Computed values

iron gallium germanide (Fe₃Ga₃Ge₂) [P-1, triclinic] by r²SCAN -> bulk modulus 95 GPa
N-melilite (Y₂Si₃O₃N₄), (102) face by r²SCAN -> surface formation energy 1.83 J m-2
thulium cobalt chloride (TmCoCl) [P-3m1, trigonal] by r2SCAN+rVV10 (remark: 4f moments left out) -> areal magnetization of an isolated monolayer 17.5 μB per nm²
Co2Sn [Cmcm], (021) surface by r²SCAN (remark: perhaps lowered by a distortion) -> surface formation energy 0.62 J m-2
HfSbTe [P4/nmm, tetragonal] by r²SCAN -> crystal density 9.42 g cm⁻³, E_coh per atom 4.25 eV atom⁻¹, density of states at the Fermi level 0.433 per eV per atom
intermetallic CoPd₇ (114) surface [I4/mmm, tetragonal] by r²SCAN -> E_vac − EF 5.06 eV
Ra2CoSi2O7 [C2/c] by r2SCAN+U -> G 32 GPa, E 85 GPa
cadmium beryllium selenide (CdBe₂Se₃) [Cc, monoclinic] by derived from G0W0 from HSE06 -> G0W0 correction to the HSE06 band gap 0.65 eV
In₂GeSe [I-42d, tetragonal] by the relaxation of a second structure type (r2SCAN) -> calculated change in the Kohn–Sham gap on adopting the α-NaFeO₂ structure type -0.17 eV, volumetric change ΔV/V on adopting the α-NaFeO₂ structure type -19.4 %
intermetallic V₇W [R-3m, rhombohedral] by r²SCAN (remark: the magnetic order is undecided) -> total magnetic moment per atom 0.00 μB/atom
yttrium germanide (Y₃Ge) [Pnma, orthorhombic], no spin by r²SCAN -> E_form -0.55 eV atom⁻¹
Cu2O [Pn-3m] by HSE06 -> calculated lowest direct bandgap 2.03 eV; vs experimental value: band gap = 2.1 eV (cuprite)